Crystal & Space group & Case & Method & Result \\
\hline
ScNbNi$_2$Sn$_2$ & R3m & Mössbauer hyperfine parameters of 119Sn & r2SCAN meta-GGA & mean IS (vs. CaSnO$_3$ or SnO$_2$) 1.53 mm/s \\
CsRbBe$_2$Br$_6$ & C2/c & - & r2SCAN+rVV10 & m$_e$* (13° from [10$\bar{1}$]) 0.40 mₑ; effective mass of electrons in the plane perpendicular to that direction 0.45 mₑ \\
Sr$_6$Bi$_3$O$_2$ & I4/mmm & - & r2SCAN+rVV10 & reflectance at 450 nm 25 %; reflectance at 550 nm 23 %; reflectance at 633 nm 18 %; reflectance at 650 nm 17 % \\
La$_2$OsO$_5$ & I4/m & - & r2SCAN meta-GGA & VB1–VB2 splitting in the spin channel of the VBM 0.77 eV \\
Pd$_9$Au$_2$Zn & P4/mmm & - & r2SCAN meta-GGA & mean net atomic charge of Pd from Bader analysis -0.03 e; mean net atomic charge of Au from Bader analysis -0.16 e; mean net atomic charge of Zn from Bader analysis 0.59 e \\
Zr$_2$Ni$_2$Sn & Cmmm & - & r2SCAN meta-GGA & reflectance at 450 nm 51 %; reflectance at 550 nm 52 %; reflectance at 633 nm 50 %; reflectance at 650 nm 49 % \\
FePaMoO6 & P-31c & - & r2SCAN+U & calculated E$_g$ 0.7 eV \\
MgCuZn$_{11}$ & C2/m & - & r2SCAN meta-GGA & ħω_p (intraband, unscreened) 7.01 eV; unscreened plasma energy (minimum over polarisation directions) 6.62 eV; lowest plasmon frequency 12.05 eV; −ε′/ε″ (633 nm) 0.92; absorptance averaged over the solar spectrum in the opaque limit 19 %; light transmittance τ$_v$ of a 10 nm layer 13 % \\
SrCu2Te2 & P-3m1 & - & r2SCAN+rVV10 & splitting of the top two valence bands 0.00 eV \\
Ti$_7$Br$_{16}$ & P2$_1$/c & - & r2SCAN+U+rVV10 & E$_{VBM}$ − E$_{VBM}$(opposite spin) 0.20 eV; opposite-spin CBM relative to the overall CBM 1.16 eV \\
La$_4$Co$_3$Al$_{16}$ & P4/mmm & - & r2SCAN meta-GGA & E$_{form}$ -0.4 eV atom⁻¹ \\
Mg$_5$Pt$_4$In & P4/mmm & - & r2SCAN meta-GGA & real part of the dielectric function at 633 nm -16; dielectric loss factor ε″ at 633 nm wavelength 18 \\
Fr2AuOH & P21/m & - & r2SCAN+rVV10 shifted to the HSE06 gap & photon energy at which the direct absorption coefficient reaches 1 μm⁻¹ 3.09 eV; calculated excess of the optical onset over the energy gap 0.36 eV; photon energy at which the direct absorption coefficient reaches 10 μm⁻¹ 3.26 eV; direct absorption coefficient at 589 nm 0.00 per μm; ideal solar conversion efficiency of a 0.5 micron thick PV cell without phonon-assisted absorption 3.0 % \\
TiV6W & Amm2 & - & r2SCAN meta-GGA & Ti 3d orbital occupancy per atom 3.0; centre of gravity of the occupied Ti 3d states with respect to the Fermi energy -1.62 eV; V 3d orbital occupancy per atom 3.9; centre of gravity of the occupied V 3d states with respect to the Fermi energy -1.51 eV; W 5d orbital occupancy per atom 5.2; centre of gravity of the occupied W 5d states with respect to the Fermi energy -2.07 eV \\
Cs$_3$NbBr$_7$ & Cm & - & HSE06 hybrid DFT & calculated E$_g$ 1.6 eV \\
Hf$_3$Ti$_3$In$_2$ & Pmmm & - & r2SCAN meta-GGA & calculated E$_g$ 0.0 eV \\